crystal  symmetry  method  K0 [GPa]
tetragonal Ba2Zn7Sn  P-4m2  PET-OMat-S (machine-learned potential)  39
Ru3NiGa4  R-3m  SevenNet-l3i5 (machine-learned potential)  186
cubic VMo3  Fm-3m  DFT-PBEsol  261
tetragonal LaSiBi2  P4/mmm  PET-OMat-S (machine-learned potential)  54